Computed values

crystal & symmetry & theory & result \\
\hline
YInN2 & Pmmm & r2SCAN & density ρ 7.037 g/cm^3; mean distance to the closest neighbouring atom 2.363 Å; cell length a 3.392 Å; b 4.832 Å; c lattice constant 10.01 Å; average distance from In to its 6 nearest neighbors 2.375 Å \\
MgCd3Zn2Te2Se4 & Cm & HSE06 & density ρ 5.154 g/cm^3; mean distance to the closest neighbouring atom 2.579 Å; cell length a 16.03 Å; b 4.324 Å; c lattice constant 10.26 Å; conventional unit cell angle β 105.6 deg \\
Sc4Mo4B5C & P1 & r2SCAN & density ρ 5.340 g/cm^3; mean distance to the closest neighbouring atom 2.181 Å; cell length a 5.785 Å; b 6.457 Å; c lattice constant 6.460 Å; average distance from C to its 2 nearest neighbors 2.064 Å \\
Hf4Zr3Ti3Cu2 & #166 & r2SCAN & density ρ 8.882 g/cm^3; mean distance to the closest neighbouring atom 2.731 Å; cell length a 5.747 Å; c lattice constant 24.67 Å; average distance from Cu to its 6 nearest neighbors 2.643 Å \\
SrCa2As2P & #38 & HSE06 & density ρ 3.558 g/cm^3; mean distance to the closest neighbouring atom 2.720 Å; cell length a 5.976 Å; b 13.70 Å; c lattice constant 7.947 Å; average distance from Ca to its 6 nearest neighbors 3.032 Å \\
K2PtI2Br2 & #65 & PBEsol & density ρ 4.514 g/cm^3; mean distance to the closest neighbouring atom 2.748 Å; cell length a 9.826 Å; b 11.43 Å; c lattice constant 4.502 Å; average distance from Br to the nearest atom 2.437 Å \\
SrMn2SiGe & Cmcm & r2SCAN & density ρ 4.899 g/cm^3; mean distance to the closest neighbouring atom 2.702 Å; cell length a 6.091 Å; b 10.91 Å; c lattice constant 6.085 Å; average distance from Ge to its 4 nearest neighbors 2.594 Å \\
La3Mo2WN6 & #12 & r2SCAN & density ρ 8.412 g/cm^3; mean distance to the closest neighbouring atom 2.173 Å; cell length a 9.091 Å; b 5.713 Å; c lattice constant 6.717 Å; conventional unit cell angle β 97.21 deg \\
Fe4TeSe3S4 & Cm & r2SCAN & density ρ 6.309 g/cm^3; mean distance to the closest neighbouring atom 2.300 Å; cell length a 9.450 Å; b 7.052 Å; c lattice constant 7.161 Å; conventional unit cell angle β 127.8 deg \\
ZrNbFe2Co2 & #44 & PBEsol & density ρ 8.891 g/cm^3; mean distance to the closest neighbouring atom 2.505 Å; cell length a 4.724 Å; b 4.841 Å; c lattice constant 6.757 Å; average distance from Co to its 6 nearest neighbors 2.400 Å \\
Ti4VMo & #38 & r2SCAN & density ρ 5.821 g/cm^3; mean distance to the closest neighbouring atom 2.681 Å; cell length a 3.136 Å; b 4.524 Å; c lattice constant 13.60 Å; average distance from V to its 8 nearest neighbors 2.791 Å \\
CsRbAg6Se4 & #8 & HSE06 & density ρ 6.188 g/cm^3; mean distance to the closest neighbouring atom 2.788 Å; cell length a 16.87 Å; b 4.462 Å; c lattice constant 9.189 Å; conventional unit cell angle β 113.5 deg \\
MgHfPt2SbAs & #43 & r2SCAN & density ρ 10.85 g/cm^3; mean distance to the closest neighbouring atom 2.664 Å; cell length a 8.754 Å; b 8.850 Å; c lattice constant 12.48 Å; average distance from Sb to its 10 nearest neighbors 2.962 Å \\
KNaCuS2 & Cmc21 & r2SCAN & density ρ 2.864 g/cm^3; mean distance to the closest neighbouring atom 2.600 Å; cell length a 3.495 Å; b 11.31 Å; c lattice constant 11.14 Å; average distance from Cu to its 4 nearest neighbors 2.332 Å \\
W4Os8GaSn3 & #139 & PBEsol & density ρ 18.09 g/cm^3; mean distance to the closest neighbouring atom 2.727 Å; cell length a 5.783 Å; c lattice constant 14.73 Å; average distance from Ga to its 8 nearest neighbors 2.784 Å; average distance from Sn to its 8 nearest neighbors 2.806 Å \\
CoPtB2 & C2/m & r2SCAN & density ρ 12.28 g/cm^3; mean distance to the closest neighbouring atom 1.974 Å; cell length a 7.517 Å; b 3.108 Å; c lattice constant 6.391 Å; conventional unit cell angle β 93.16 deg \\
CdHgIn8Sb8Se2 & #8 & PBEsol & density ρ 5.844 g/cm^3; mean distance to the closest neighbouring atom 2.756 Å; cell length a 37.07 Å; conventional unit cell angle β 94.50 deg; average distance from Cd to its 4 nearest neighbors 2.756 Å; average distance from Hg to its 4 nearest neighbors 2.795 Å \\
RuOs2Pd4 & #12 & r2SCAN & density ρ 14.93 g/cm^3; mean distance to the closest neighbouring atom 2.625 Å; cell length a 8.733 Å; b 3.816 Å; c lattice constant 6.113 Å; conventional unit cell angle β 97.84 deg \\
CsKNiCl5 & Imm2 & r2SCAN & density ρ 2.774 g/cm^3; mean distance to the closest neighbouring atom 2.544 Å; cell length a 6.968 Å; b 7.297 Å; c lattice constant 9.606 Å; average distance from K to its 10 nearest neighbors 3.496 Å \\
CaAgAl3 & I4mm & r2SCAN & density ρ 3.720 g/cm^3; mean distance to the closest neighbouring atom 2.735 Å; average distance from Al to its 5 nearest neighbors 2.696 Å \\
Cs4Pb2Cl4IBr3 & #38 & HSE06 & density ρ 4.012 g/cm^3; mean distance to the closest neighbouring atom 3.145 Å; cell length a 8.049 Å; b 8.051 Å; c lattice constant 18.58 Å; average distance from Br to the nearest atom 3.005 Å \\
YNi4Sn6 & #121 & r2SCAN & density ρ 8.054 g/cm^3; mean distance to the closest neighbouring atom 2.585 Å; cell length a 6.765 Å; c lattice constant 9.334 Å; average distance from Ni to its 8 nearest neighbors 2.641 Å \\
CoIr3Sb4P4 & #1 & HSE06 & density ρ 9.707 g/cm^3; mean distance to the closest neighbouring atom 2.378 Å; cell length a 6.111 Å; b 6.153 Å; c lattice constant 6.173 Å; average distance from Ir to its 7 nearest neighbors 2.533 Å \\
CrIr2Ru3 & #38 & r2SCAN & density ρ 15.22 g/cm^3; mean distance to the closest neighbouring atom 2.626 Å; cell length a 4.261 Å; b 2.707 Å; c lattice constant 14.00 Å; average distance from Ru to its 12 nearest neighbors 2.676 Å \\
Ge3SnSi4 & #8 & r2SCAN & density ρ 4.129 g/cm^3; mean distance to the closest neighbouring atom 2.401 Å; cell length a 8.003 Å; b 7.994 Å; c lattice constant 6.912 Å; conventional unit cell angle β 125.3 deg \\
Ba4Sr2N3H3 & C2/m & PBEsol & density ρ 5.112 g/cm^3; mean distance to the closest neighbouring atom 2.648 Å; cell length a 6.563 Å; b 11.47 Å; c lattice constant 6.643 Å; conventional unit cell angle β 90.71 deg \\
PtTa2Te3Se3 & #8 & r2SCAN+rVV10 & density ρ 8.710 g/cm^3; mean distance to the closest neighbouring atom 2.591 Å; cell length a 13.31 Å; b 3.479 Å; c lattice constant 11.01 Å; conventional unit cell angle β 118.3 deg \\
Tl4Cr2F2ICl5 & #12 & r2SCAN & density ρ 5.704 g/cm^3; mean distance to the closest neighbouring atom 2.597 Å; cell length a 6.832 Å; b 16.80 Å; c lattice constant 6.795 Å; conventional unit cell angle β 109.3 deg \\
Hg4S2SeTe & #38 & r2SCAN & density ρ 7.603 g/cm^3; mean distance to the closest neighbouring atom 2.630 Å; cell length a 4.359 Å; b 8.723 Å; c lattice constant 12.33 Å; average distance from Hg to its 4 nearest neighbors 2.672 Å \\
MoW5Fe2S8 & #1 & r2SCAN & density ρ 8.425 g/cm^3; mean distance to the closest neighbouring atom 2.410 Å; cell length a 6.490 Å; b 6.515 Å; c lattice constant 6.543 Å; average distance from Mo to its 9 nearest neighbors 2.592 Å \\
Al6As5P & #8 & PBEsol & density ρ 3.492 g/cm^3; mean distance to the closest neighbouring atom 2.422 Å; cell length a 6.913 Å; b 11.97 Å; c lattice constant 6.913 Å; conventional unit cell angle β 109.5 deg \\
CuAg2AsS4 & #5 & r2SCAN & density ρ 4.784 g/cm^3; mean distance to the closest neighbouring atom 2.310 Å; average distance from Cu to its 4 nearest neighbors 2.277 Å; average distance from Ag to its 4 nearest neighbors 2.553 Å \\